Computed values

Q: What does PBEsol give for Tl3VO4 in Imm2?
A: The E_form is -1.52 eV/atom.

Q: What does r2SCAN give for monoclinic MnFeP2 in P21/m, #11?
A: The E_form is -0.49 eV/atom.

In experiments on LaAsO4 (P21/c), the formation enthalpy is -2.6894 eV/atom (298 K).
Q: What does PBE give for scheelite-type LaAsO4?
A: The E_form is -2.35 eV/atom.

Task: estimate the r2SCAN result for orthorhombic Hf3Ir3Ge2 in Cmcm, #63.
Answer: E_form -0.79 eV/atom